First-principles data

α-cristobalite SiO2(101) with 4.9 single Si-OH groups per nm², reaction O-Hf(OEt)3* + H2O → O-Hf(OH)(OEt)2* + EtOH (co-reactant's ligand exchange; following O-H* + Hf(OEt)4 → O-Hf(OEt)3* + EtOH; the grafted Hf is bonded to one O and one OH of the surface), 1.63 nm² slab cell by ωB97M-V//r²SCAN+rVV10 (remark: r2SCAN+rVV10 missed its lab check on barriers) -> Ea from the adsorbed state 0.51 eV, apparent activation energy (TS relative to the separated reactants) -0.35 eV, ΔE‡_rev (adsorbed products) 0.28 eV, ΔE‡_overall, largest rise from any state to a subsequent one, desorption step included 1.40 eV
Si(111), with one H on each top Si atom, etch step (*Si)3SiH + H2O(g) + H2O(g) → (*Si)2SiH(OH) + *SiH + H2O(g) (H2O breaking the Si-Si back bond, with a second H2O as the proton's relay), 1.15 nm² cell by ωB97M-V//r²SCAN+rVV10 (remark: r2SCAN+rVV10 missed its lab check on barriers) -> Ea from the adsorbed state 2.53 eV, energy of the transition state relative to the isolated reactants 2.05 eV, barrier for the reverse step, starting from the adsorbed products 2.35 eV